DFT results

initially bare Pd(111), after adsorbing 11.4 Br per nm², 0.79 nm² cell | r2SCAN+rVV10 (remark: a rebuilt layer, which a real surface needn't reach; from a provisional projection; its electronic state is in doubt; r2SCAN+rVV10's magnetism here may be an artefact) | mean Br-Pd ICOHP (added Br bonded to 2 Pd, with at least one of those over 0.6 Å above it): -1.99 eV | mean Br-Pd bond order ICOBI (added Br bonded to 2 Pd, with at least one of those over 0.6 Å above it): 0.34